{"formula": "Rb4Ta3SbO12", "sg": "R3m", "xc": "r2SCAN", "largest coupling of a longitudinal thickness vibration [%]": 30.1, "largest longitudinal piezoelectric strain coefficient [pC/N]": 42.5, "largest longitudinal piezoelectric stress coefficient [C/m²]": 8.30, "largest transverse coefficient e31,f of a clamped film [C/m²]": 5.84, "largest longitudinal piezoelectric voltage coefficient [mV m/N]": 42.8, "largest harvesting figure e31,f²/ε [GPa]": 33.2}
{"formula": "Tl3PO4", "sg": "P6_3", "xc": "r2SCAN", "largest coupling of a longitudinal thickness vibration [%]": 2.2, "largest longitudinal piezoelectric strain coefficient [pC/N]": 8.4, "largest longitudinal piezoelectric stress coefficient [C/m²]": 0.38, "largest transverse coefficient e31,f of a clamped film [C/m²]": 0.17, "largest longitudinal piezoelectric voltage coefficient [mV m/N]": 51.4, "largest harvesting figure e31,f²/ε [GPa]": 0.3}
{"formula": "CaGaAlS4", "sg": "I-4", "xc": "r2SCAN", "largest coupling of a longitudinal thickness vibration [%]": 7.8, "largest longitudinal piezoelectric strain coefficient [pC/N]": 21.3, "largest longitudinal piezoelectric stress coefficient [C/m²]": 0.66, "largest transverse coefficient e31,f of a clamped film [C/m²]": 1.17, "largest longitudinal piezoelectric voltage coefficient [mV m/N]": 192.3, "largest harvesting figure e31,f²/ε [GPa]": 13.1}
{"formula": "Ba2MgCl6", "sg": "P-62m", "xc": "r2SCAN+rVV10", "largest coupling of a longitudinal thickness vibration [%]": 3.7, "largest longitudinal piezoelectric strain coefficient [pC/N]": 17.0, "largest longitudinal piezoelectric stress coefficient [C/m²]": 0.63, "largest longitudinal piezoelectric voltage coefficient [mV m/N]": 101.1, "hydrostatic piezoelectric coefficient [pC/N]": 0.0, "largest piezoelectric shear coefficient [pC/N]": 34.0}
{"formula": "PbF2", "sg": "P6_3mc", "xc": "r2SCAN", "largest coupling of a longitudinal thickness vibration [%]": 29.1, "largest longitudinal piezoelectric strain coefficient [pC/N]": 57.1, "largest longitudinal piezoelectric stress coefficient [C/m²]": 2.09, "largest transverse coefficient e31,f of a clamped film [C/m²]": 1.40, "largest longitudinal piezoelectric voltage coefficient [mV m/N]": 177.1, "largest harvesting figure e31,f²/ε [GPa]": 5.9}
{"formula": "RbNaSiO3", "sg": "Pna21", "xc": "r2SCAN", "largest coupling of a longitudinal thickness vibration [%]": 3.8, "largest longitudinal piezoelectric strain coefficient [pC/N]": 6.1, "largest longitudinal piezoelectric stress coefficient [C/m²]": 0.54, "largest transverse coefficient e31,f of a clamped film [C/m²]": 0.26, "largest longitudinal piezoelectric voltage coefficient [mV m/N]": 84.0, "largest harvesting figure e31,f²/ε [GPa]": 1.2}
{"formula": "LiMgH3", "sg": "R3c", "xc": "r2SCAN", "largest coupling of a longitudinal thickness vibration [%]": 0.4, "largest longitudinal piezoelectric strain coefficient [pC/N]": 1.6, "largest longitudinal piezoelectric stress coefficient [C/m²]": 0.19, "largest transverse coefficient e31,f of a clamped film [C/m²]": 0.20, "largest longitudinal piezoelectric voltage coefficient [mV m/N]": 17.1, "largest harvesting figure e31,f²/ε [GPa]": 0.4}
{"formula": "B3 MgS", "xc": "r2SCAN", "largest coupling of a longitudinal thickness vibration [%]": 2.1, "largest longitudinal piezoelectric strain coefficient [pC/N]": 5.4, "largest longitudinal piezoelectric stress coefficient [C/m²]": 0.35, "largest transverse coefficient e31,f of a clamped film [C/m²]": 0.31, "largest longitudinal piezoelectric voltage coefficient [mV m/N]": 93.0, "largest harvesting figure e31,f²/ε [GPa]": 1.7}
{"formula": "NaOH", "sg": "Pmn2_1", "xc": "r2SCAN", "largest coupling of a longitudinal thickness vibration [%]": 23.9, "largest longitudinal piezoelectric strain coefficient [pC/N]": 33.8, "largest longitudinal piezoelectric stress coefficient [C/m²]": 0.81, "largest longitudinal piezoelectric voltage coefficient [mV m/N]": 385.0, "hydrostatic piezoelectric coefficient [pC/N]": 18.7, "largest piezoelectric shear coefficient [pC/N]": 66.5}
{"formula": "BaZn(BO3)F", "sg": "P-6", "xc": "r2SCAN", "largest coupling of a longitudinal thickness vibration [%]": 0.5, "largest longitudinal piezoelectric strain coefficient [pC/N]": 3.2, "largest longitudinal piezoelectric stress coefficient [C/m²]": 0.25, "largest longitudinal piezoelectric voltage coefficient [mV m/N]": 40.3, "hydrostatic piezoelectric coefficient [pC/N]": 0.0, "largest piezoelectric shear coefficient [pC/N]": 6.4}
{"formula": "LiF", "sg": "R3m", "xc": "r2SCAN", "largest coupling of a longitudinal thickness vibration [%]": 21.7, "largest longitudinal piezoelectric strain coefficient [pC/N]": 24.8, "largest longitudinal piezoelectric stress coefficient [C/m²]": 0.92, "largest transverse coefficient e31,f of a clamped film [C/m²]": 0.93, "largest longitudinal piezoelectric voltage coefficient [mV m/N]": 344.9, "largest harvesting figure e31,f²/ε [GPa]": 16.7}
{"formula": "NaRaCoH6", "sg": "F-43m", "xc": "r2SCAN", "largest coupling of a longitudinal thickness vibration [%]": 18.8, "largest longitudinal piezoelectric stress coefficient [C/m²]": 0.94, "largest transverse coefficient e31,f of a clamped film [C/m²]": 1.56, "largest harvesting figure e31,f²/ε [GPa]": 18.7, "hydrostatic piezoelectric coefficient [pC/N]": 0.0, "largest coupling of a shear thickness vibration [%]": 61.5}
{"formula": "Li7TaO6", "sg": "R3", "xc": "r2SCAN", "largest coupling of a longitudinal thickness vibration [%]": 2.4, "largest longitudinal piezoelectric strain coefficient [pC/N]": 6.4, "largest longitudinal piezoelectric stress coefficient [C/m²]": 0.64, "largest transverse coefficient e31,f of a clamped film [C/m²]": 0.81, "largest longitudinal piezoelectric voltage coefficient [mV m/N]": 58.8, "largest harvesting figure e31,f²/ε [GPa]": 6.3}
{"formula": "NaMgCoH6", "sg": "F-43m", "xc": "r2SCAN", "largest coupling of a longitudinal thickness vibration [%]": 0.0, "largest longitudinal piezoelectric strain coefficient [pC/N]": 0.6, "largest longitudinal piezoelectric stress coefficient [C/m²]": 0.04, "largest transverse coefficient e31,f of a clamped film [C/m²]": 0.04, "largest longitudinal piezoelectric voltage coefficient [mV m/N]": 7.0, "largest harvesting figure e31,f²/ε [GPa]": 0.0}
{"formula": "Pr2O2Se", "sg": "Amm2", "xc": "r2SCAN", "largest coupling of a longitudinal thickness vibration [%]": 0.2, "largest longitudinal piezoelectric stress coefficient [C/m²]": 0.21, "largest transverse coefficient e31,f of a clamped film [C/m²]": 0.87, "hydrostatic piezoelectric coefficient [pC/N]": 1.2, "least principal strain coefficient in a field along the polar axis [pC/N]": 0.1}
{"formula": "Ag2IF·H2O", "sg": "P2_1", "xc": "r2SCAN+rVV10", "largest coupling of a longitudinal thickness vibration [%]": 0.8, "largest longitudinal piezoelectric strain coefficient [pC/N]": 4.2, "largest longitudinal piezoelectric stress coefficient [C/m²]": 0.23, "largest transverse coefficient e31,f of a clamped film [C/m²]": 0.08, "largest longitudinal piezoelectric voltage coefficient [mV m/N]": 49.6, "largest harvesting figure e31,f²/ε [GPa]": 0.1}